Computed values

compound & case & theory & remark & min. d(Cu–Cu), intracluster [Å] & d$_{min}$(Cl_surf) [Å] & sum of the Bader charges of the cluster atoms [e] & net spin magnetization of the cluster by Hirshfeld partitioning [μB] & adhesion energy relative to the free cluster frozen in its supported geometry (positive = bound) [eV] \\
\hline
4-atom Cu cluster on Cl-covered Si(100)-(2×1), each dimer atom bearing one Cl & lowest flat-lying form & r2SCAN+rVV10 & an atom lies within the surface; the flat form isn't level & 2.30 & 2.22 & 0.13 & 0.0 & 5.12 \\